At the DFT-r2SCAN level, Ca diffusion by exchange with a vacancy in rhodium monosilicide (RhSi) [Pnma] (replacing silicon, paired with a silicon vacancy, b the shortest and c the longest axis) (remark: this method missed its lab check; an upper bound) shows a Q at fixed vacancy concentration of 0.71 eV. According to optB88-vdW//rev-vdW-DF2, the surface reaction CH₂CHCH₂_ad → CH₂CCH₂_ad + H_ad on Si-terminated NiSi₂(111) in the presence of 15.6 coadsorbed Ni per nm² (surface cell area 1.15 nm²) (remark: the same calculation in rev-vdW-DF2 missed its lab check on clean surfaces' barriers) has an activation energy from the adsorbed reactant of 1.17 eV, a reverse activation barrier from the separately adsorbed products of 0.22 eV and a difference in gas-referenced transition-state energy between the covered and clean surfaces (covered − clean) of 0.01 eV. According to LC-ωPBE-D3(BJ)/SMD//B3LYP-D4, the aqueous oxidation of the Si-H bond of Si(SiH3)2F-H (a cluster model of silicon) by peracetic acid with HF (3 further explicit waters, etchant at 1 mol/L, its parts already together, multistep oxidation) (remark: this method missed its lab check) has a Δ‡G at 25 °C (greatest increase from the reactants or any preceding local minimum) of 113.3 kJ mol⁻¹ and a log10 of the Eyring rate constant per bond (s⁻¹) at 25 °C and 1 M preassociated etchant of -7.0. According to HSE06 on r2SCAN geometries, an O atom (bonded to 4 In at 2.05 to 2.39 Å) in amorphous In-Ga-Zn oxide (In:Ga:Zn = 4:1:1) (defect-free, quenched sample 7) (remark: such values missed their lab check; a learned potential made the glass) has a ¹⁷O NMR quadrupolar coupling parameter C_Q of 2.11 MHz. At the RPBE on rescaled r2SCAN geometries level, Oᵢ migration in Ta₄N₅ [I4/m] (remark: not checked against measurements) shows a diffusion barrier along [001] without ZPE correction of 1.64 eV and a ZPE-corrected migration barrier in the [001] direction (ZPE from r2SCAN) of 1.62 eV. At the RPBE level, carborundum (SiC) [F4̄3m] (under uniaxial compression along [110], all other stress components relaxed) (remark: past the first instability in r2SCAN) shows a true stress in compression at 24% strain of 106.1 GPa. According to PBEsol ΔSCF on HSE06 geometries, an added O atom (bonded to 1 H at 0.96 Å and 1 Si at 1.64 Å with an angle of 122°; 1.2 Å into the amorphous Si3N4 from the interface at the N face (000-1) of GaN) at a Si dangling bond (backed by three N) with added OH (charge 0; 1.4 Å into the amorphous Si3N4 from the interface at the N face (000-1) of GaN) in a stack of Si₃N₄ on polar-face GaN (remark: atoms' shifts narrowly missed their lab check; one small model of the interface) has an O 1s line position on the binding-energy scale (GaN VBM at zero, calibrated to one measured line) of 530.62 eV. According to rev-vdW-DF2, an ordered monolayer of the thiol C11H22S (R-SH → RS* + ½ H2, R = undec-10-enyl) on clean Rh(111) single-crystal surface (packing density 5.36 molecules/nm², 1 per supercell) (remark: this kind of calculation missed its lab check; such changes were mostly too negative) has a work function shift ΔΦ on coating of -1.61 eV. According to r2SCAN+rVV10 on rescaled r2SCAN geometries, I at a vacancy trap on the Rh sublattice of rhodium aluminide (RhAl) [Pm3̄m] (remark: not checked against measurements; the small cell strains the interstitial, raising its energy) has a common logarithm of the vacancy content per matrix atom that puts half of the I in I–vacancy complexes at 100 °C of -89.3, a common logarithm of the vacancy content per matrix atom that puts half of the I in I–vacancy complexes at 400 °C of -49.4 and a common logarithm of the vacancy content per matrix atom that puts half of the I in I–vacancy complexes at 800 °C of -30.9. At the r2SCAN ΔSCF on r2SCAN+rVV10 geometries level, a Si atom (in Cl3Si; bonded to 3 Cl, and to 2 Ru of the surface) of the adsorbed product of the step Si2Cl6 → SiCl3* + SiCl3* (SiCl3 = trichlorosilyl) on O(2×2)/Ru(0001) surface with hcp-site O at 1/4 ML coverage (surface coverage 0.99 nm⁻²) (remark: not checked against measurements; the product may have lower forms) shows an EB(Si 2p3/2) + Φ(adsorbate-free surface) − EB(Si 2p3/2, Si bonded to 3 Cl and Si in Si₂Cl₆ gas) of -2.32 eV, a Si 2p3/2 BE shift due to initial-state effects (reference: Si attached to 3 Cl and one other Si in an isolated Si₂Cl₆ molecule, after addition of the work function of the surface without adsorbate) of 0.10 eV and a final-state contribution ΔE_final to the Si 2p3/2 BE shift from Si bonded to 3 Cl and Si in gaseous Si₂Cl₆ (vacuum-referenced by adding the adsorbate-free surface's work function) of -2.42 eV. At the DFT-r2SCAN level, an O atom (bonded to 3 Ga; 2.97 Å from the defect) at an O vacancy (charge +2; the missing O was bonded to 2 Ga and 1 Zn; nearest metals Ga at 2.0 Å, Ga at 2.3 Å, Zn at 2.5 Å, Ga at 3.1 Å and Ga at 3.4 Å) in amorphous ternary oxide containing gallium and zinc in a mole ratio of 2 to 1 (remark: such values missed their lab check; a learned potential made the glass; includes a lasting rearrangement of the glass) shows a ¹⁷O NMR quadrupolar coupling parameter C_Q of 5.96 MHz and a ηQ of 0.30. According to HSE06 at r2SCAN's lattice, C on P's site next to P on In's site in zinc-blende InP [F-43m] (charge -1, C3v symmetry, local vibrational mode: the 2nd highest of 6, 2-fold degenerate) has a harmonic mode frequency ω (64-site supercell, Brillouin zone sampled at one point) of 412 cm⁻¹. At the rev-vdW-DF2 level, solid Co(C13H24N2)(CH2SiMe3)2 (C13H24N2 has SMILES Cc1c(C)[n+](C(C)(C)C)[c-]n1C(C)(C)C, CH2SiMe3 has SMILES C[Si](C)(C)[CH2-]) (molecular solid crystallizing in P21/c, primitive cell containing 4 formula units) shows a mean distance between bonded cobalt and carbon atoms of 2.008 Å, a shortest H···H contact between neighboring molecules of 2.07 Å, a shortest intermolecular carbon–hydrogen contact distance of 2.78 Å, a shortest C···C contact between neighboring molecules of 3.65 Å and a shortest intermolecular cobalt–carbon contact distance of 4.37 Å. At the r2SCAN+rVV10 level, antipolar orthorhombic ZrO₂ (Pbca) with 6.25% of the cations replaced by Y and 3.12% of the anions by Cl (fully relaxed, single Zr₃₀Y₂O₆₂Cl₂ SQS) (remark: not checked against measurements) shows a theoretical VBM–CBM gap (counting any defect levels) of 4.2 eV. According to r2SCAN+rVV10, initially bare tetragonal SrTiO3(001), SrO-ended, after replacing 0.8 O per nm² by 2 Br each (1.21 nm² cell) (remark: from a provisional projection) has a mean ICOHP of the intact Sr–O back bonds before modification, for surface Sr bonded to 1 Br of the added atoms of -0.62 eV and an ICOHP_avg,after of retained Sr–O back bonds for surface Sr coordinated by 1 added Br of -0.58 eV. At the r2SCAN molecular dynamics level, the recoil ejection of Mo from the surface of initially clean Mo(110) with 7.2 H atoms added per nm² (out-of-plane outward kick to Mo, recoil energy 8.211 eV, surface bonds 10 Mo-Mo and 2 Mo-H, 1.11 Å below the highest atom, 0.84 nm² cell, T 0 K, one MD run) shows a net potential-energy increase ΔEp after 13.99 fs of 0.99 eV, a net potential-energy increase ΔEp after 27.19 fs of 2.12 eV, a net potential-energy increase ΔEp after 42.59 fs of 3.28 eV, a net potential-energy increase ΔEp after 60.19 fs of 4.54 eV, a net potential-energy increase ΔEp after 79.99 fs of 5.69 eV and a net potential-energy increase ΔEp after 106.39 fs of 6.69 eV. At the r2SCAN+rVV10 level, the band of the bend of OH bonded to Si (mixed with the Si-O stretch of OH bonded to Si; motion of the slab's own bonds; the higher in wavenumber of 2 such; one mode per cell) at the reacting site before the step O-MoOCl3* + NH3 → O-MoOCl2(NH2)* + HCl (earlier: MoOCl4 binds at O-H and loses Cl as HCl) on (101) surface of α-cristobalite SiO₂ with 4.9 Q³ silanols/nm² (cell area 1.6 nm²) (remark: not checked against measurements) shows an infrared intensity per cell for polarization perpendicular to the surface of 3.7 km/mol. At the HSE06 on r2SCAN geometries level, Zn₂SnO₄ (P₄₁₂₂) with W replacing 12.5% of the Zn atoms, i.e. 3.1×10²¹ W atoms per cm³ (uncharged dopants in a regular array, each next to 6 oxygen atoms, r2SCAN lattice as before doping, point symmetry 2 at the dopant, SOC ignored) (remark: not checked against measurements; the Fermi level is uncertain) shows a Fermi energy EF above the conduction-band minimum (CBM) of 1.909 eV. According to DFT-r2SCAN, B at the Al position next to Si at the Al position in wurtzite aluminium nitride [P6₃mc] (charge 0, C1 symmetry, atom: the defect's B, with 3 N as neighbours) has a largest wavenumber from the one-atom partial Hessian (rest of the lattice frozen) of 709 cm⁻¹, a ν̃_E (intermediate-stiffness axis, all other atoms fixed) of 706 cm⁻¹ and an Einstein-oscillator wavenumber ν̃_E for one atom vibrating along its axis of smallest force constant in an otherwise rigid lattice of 566 cm⁻¹. At the DFT-HSE06 level, Mn at the Cd position in cubic cadmium(II) telluride shows a nearest-neighbour Mn–Te distance, charge state 0 of 2.76 Å and a displacement of Mn from the lattice site in charge state 0 of 0.05 Å. At the one-shot HSE06 on r2SCAN+rVV10 orbitals and geometries level, a free-standing rock-salt (Fm-3m) ZnO(110) slab with 10 cation layers (2×2 lateral supercell (A = 51 Å²), top and bottom surfaces each carrying 3 HF) (remark: this method missed its lab check; sensitive to the arrangement of H; the k-mesh can miss a band edge) shows an ionisation energy from the bulk band edge (mean of both faces) of 7.01 eV. At the ωB97X-D3(BJ) level, WO(CH₃)₂F₂ + Al(CH₃)₃ → WO(CH₃)₃F + Al(CH₃)₂F (gas-phase ligand exchange) shows a d(W-F) for the reacting bond of reactant 1 of 1.86 Å, a W-F Mayer BO (reacting bond, reactant 1) of 1.00, a Hirshfeld charge q_W in reactant 1 of 0.84 e, a r(Al-C) for the reacting bond of reactant 2 of 1.96 Å, a second-reactant Mayer bond order for the Al–C bond that undergoes reaction of 1.05 and a Hirshfeld charge of the aluminum atom in the second reactant of 0.59 e. According to DFT-r2SCAN, an unsupported nanowire of diameter 1.18 nm with its axis along [21̄1̄0], made of niobium disilicide (NbSi₂) [P6₂22] (36 atoms per unit cell, composition Nb₁₂Si₂₄, T = 300 K, transport along the wire axis, projected onto atomic spheres) (remark: partly reconstructed from the ideal cut; magnetic here, unlike the bulk, perhaps spuriously; functionals differ widely on its moments; its moments gain little, and may vanish with more k-points) has a ballistic conductance fraction at undercoordinated sites of 81.0 %. According to CCSD(T)//ωB97X-D3(BJ), the gas-phase dissociative ionization e⁻ + SiF3(NEt2) → SiF2(NEt2) + F⁺ + 2 e⁻ (remark: not checked against measurements) has a minimum energy thermochemically required for the reaction at 0 K of 24.38 eV.